First-principles data

amorphous InGaZnO_x (In/Ga/Zn molar ratio 2/1/3), O atom (bonded to 3 In and 1 Zn; 3.27 Å from the defect) at interstitial H (charge -1; as a hydroxyl; nearest metals Zn at 2.6 Å, Zn at 2.6 Å, In at 2.6 Å, In at 2.8 Å and In at 2.8 Å) by r²SCAN (remark: not checked against measurements; a learned potential made the glass; it may ionize in a larger cell; metals trap two of the electrons, and in HSE06 such forms are almost never as stable as charge +1; includes a lasting rearrangement of the glass; without the cell's charged background, about 0.2 eV higher per unit of positive charge; with the core hole its sign may differ) -> initial-state contribution to the O 1s binding energy shift from the average over O atoms in the defect-free film 0.18 eV, O 1s binding energy shift in the initial-state approximation, relative to the same atom without the defect 0.12 eV
amorphous InGaZnO_x (In/Ga/Zn molar ratio 1/1/4), O atom (bonded to 1 In, 1 Ga and 2 Zn; to 1 Ga and 2 Zn without the defect; 3.33 Å from the defect) at interstitial H (charge -1; as a hydroxyl; nearest metals Zn at 2.4 Å, Ga at 2.6 Å, Zn at 2.6 Å, Ga at 2.7 Å and Zn at 2.8 Å) by r²SCAN (remark: not checked against measurements; a learned potential made the glass; the structure isn't a minimum in HSE06; it may ionize in a larger cell; metals trap two of the electrons, and in HSE06 such forms are almost never as stable as charge +1; includes a lasting rearrangement of the glass; without the cell's charged background, about 0.2 eV higher per unit of positive charge; with the core hole its sign may differ) -> initial-state contribution to the O 1s binding energy shift from the average over O atoms in the defect-free film -0.36 eV, O 1s binding energy shift in the initial-state approximation, relative to the same atom without the defect 0.12 eV
amorphous indium gallium oxide with an atomic In:Ga ratio of 1:5, O atom (bonded to 1 In and 2 Ga; 3.19 Å from the defect) at an O vacancy holding one H (charge -1; as H on metal; the missing O was bonded to 3 Ga; nearest metals Ga at 1.6 Å, Ga at 1.8 Å, Ga at 2.5 Å, Ga at 3.4 Å and Ga at 3.6 Å) by r²SCAN (remark: not checked against measurements; a learned potential made the glass; metals trap two of the electrons, and in HSE06 such forms are almost never as stable as charge +1; without the cell's charged background, about 0.2 eV higher per unit of positive charge; with the core hole its sign may differ) -> initial-state contribution to the O 1s binding energy shift from the average over O atoms in the defect-free film -0.26 eV, O 1s binding energy shift in the initial-state approximation, relative to the same atom without the defect -0.53 eV
amorphous In-Zn oxide (In:Zn = 1:1), O atom (bonded to 4 In; 3.73 Å from the defect) at an O vacancy (charge +2; the missing O was bonded to 2 In and 2 Zn; nearest metals Zn at 2.1 Å, In at 2.3 Å, Zn at 2.5 Å, In at 3.0 Å and In at 3.6 Å) by r²SCAN (remark: not checked against measurements; a learned potential made the glass; includes a lasting rearrangement of the glass; without the cell's charged background, about 0.2 eV higher per unit of positive charge; with the core hole its sign may differ) -> initial-state contribution to the O 1s binding energy shift from the average over O atoms in the defect-free film 0.34 eV, O 1s binding energy shift in the initial-state approximation, relative to the same atom without the defect -0.16 eV
amorphous In-Ga oxide (In:Ga = 1:1), O atom (bonded to 3 In; 3.92 Å from the defect) at interstitial H (charge -1; as a hydroxyl; nearest metals Ga at 2.5 Å, In at 2.5 Å, In at 2.7 Å, In at 2.7 Å and In at 2.8 Å) by r²SCAN (remark: not checked against measurements; a learned potential made the glass; it may ionize in a larger cell; metals trap two of the electrons, and in HSE06 such forms are almost never as stable as charge +1; includes a lasting rearrangement of the glass; without the cell's charged background, about 0.2 eV higher per unit of positive charge; with the core hole its sign may differ) -> initial-state contribution to the O 1s binding energy shift from the average over O atoms in the defect-free film 0.03 eV, O 1s binding energy shift in the initial-state approximation, relative to the same atom without the defect 0.30 eV
amorphous gallium zinc oxide with an atomic Ga:Zn ratio of 2:1, O atom (bonded to 2 Ga and 2 Zn; 3.28 Å from the defect) at interstitial H (charge -1; as H on metal; nearest metals Zn at 1.6 Å, Ga at 1.9 Å, Ga at 2.9 Å, Ga at 2.9 Å and Ga at 3.0 Å) by r²SCAN (remark: not checked against measurements; a learned potential made the glass; usually not the lowest form at this charge; without the cell's charged background, about 0.2 eV higher per unit of positive charge; with the core hole its sign may differ) -> initial-state contribution to the O 1s binding energy shift from the average over O atoms in the defect-free film -0.05 eV, O 1s binding energy shift in the initial-state approximation, relative to the same atom without the defect -0.20 eV
amorphous In-Ga-Zn oxide (In:Ga:Zn = 1:1:2), O atom (neighbours Ga at 1.77 Å (which has 4 O), Zn at 1.92 Å (3 O), Zn at 2.01 Å (3 O); 2.58 Å from the defect) at interstitial H (charge -1; as H on metal; nearest metals Zn at 1.7 Å, Zn at 1.8 Å, Zn at 2.8 Å, Zn at 3.0 Å and In at 3.0 Å) by r²SCAN (remark: not checked against measurements; a learned potential made the glass; usually not the lowest form at this charge; without the cell's charged background, about 0.2 eV higher per unit of positive charge; with the core hole its sign may differ) -> initial-state contribution to the O 1s binding energy shift from the average over O atoms in the defect-free film -1.04 eV, O 1s binding energy shift in the initial-state approximation, relative to the same atom without the defect -0.88 eV
amorphous indium zinc oxide with an atomic In:Zn ratio of 1:5, O atom (bonded to 1 In and 3 Zn; 2.99 Å from the defect) at interstitial H (charge +1; as a hydroxyl; nearest metals Zn at 2.3 Å, Zn at 2.3 Å, Zn at 2.6 Å, Zn at 2.6 Å and Zn at 2.7 Å) by r²SCAN (remark: not checked against measurements; a learned potential made the glass; without the cell's charged background, about 0.2 eV higher per unit of positive charge; with the core hole its sign may differ) -> initial-state contribution to the O 1s binding energy shift from the average over O atoms in the defect-free film 0.19 eV, O 1s binding energy shift in the initial-state approximation, relative to the same atom without the defect -0.06 eV
melt-quenched amorphous InGaZnO$_{4}$ (quench rate 3 K/ps), O atom (bonded to 1 In, 1 Ga and 1 Zn; 2.47 Å from the defect) at interstitial H (charge -1; as H on metal; nearest metals Zn at 1.6 Å, Ga at 1.7 Å, Zn at 3.0 Å, Ga at 3.2 Å and In at 3.3 Å) by r²SCAN (remark: not checked against measurements; a learned potential made the glass; usually not the lowest form at this charge; without the cell's charged background, about 0.2 eV higher per unit of positive charge; with the core hole its sign may differ) -> initial-state contribution to the O 1s binding energy shift from the average over O atoms in the defect-free film -0.10 eV, O 1s binding energy shift in the initial-state approximation, relative to the same atom without the defect -0.37 eV
amorphous indium gallium oxide with an atomic In:Ga ratio of 3:1, O atom (bonded to 3 In and 1 Ga; 2.85 Å from the defect) at an O vacancy holding one H (charge +1; as H on metal; the missing O was bonded to 3 In; nearest metals In at 2.2 Å, In at 2.5 Å, In at 2.6 Å, In at 2.8 Å and Ga at 3.0 Å) by r²SCAN (remark: not checked against measurements; a learned potential made the glass; without the cell's charged background, about 0.2 eV higher per unit of positive charge; with the core hole its sign may differ) -> initial-state contribution to the O 1s binding energy shift from the average over O atoms in the defect-free film 0.04 eV, O 1s binding energy shift in the initial-state approximation, relative to the same atom without the defect 0.01 eV
amorphous Ga-Zn oxide (Ga:Zn = 5:1), O atom (bonded to 3 Ga; 3.68 Å from the defect) at interstitial H (charge +1; as a hydroxyl; nearest metals Ga at 2.4 Å, Zn at 2.5 Å, Ga at 3.0 Å, Ga at 3.1 Å and Ga at 3.2 Å) by r²SCAN (remark: not checked against measurements; a learned potential made the glass; without the cell's charged background, about 0.2 eV higher per unit of positive charge; with the core hole its sign may differ) -> initial-state contribution to the O 1s binding energy shift from the average over O atoms in the defect-free film 0.24 eV, O 1s binding energy shift in the initial-state approximation, relative to the same atom without the defect 0.03 eV
amorphous InGaZnO_x (In/Ga/Zn molar ratio 2/1/1), O atom (bonded to 3 In and 1 Ga; 3.79 Å from the defect) at interstitial H (charge +1; as a hydroxyl; nearest metals In at 2.5 Å, In at 2.5 Å, Ga at 2.5 Å, Ga at 2.5 Å and In at 2.9 Å) by r²SCAN (remark: not checked against measurements; a learned potential made the glass; without the cell's charged background, about 0.2 eV higher per unit of positive charge; with the core hole its sign may differ) -> initial-state contribution to the O 1s binding energy shift from the average over O atoms in the defect-free film 0.16 eV, O 1s binding energy shift in the initial-state approximation, relative to the same atom without the defect 0.09 eV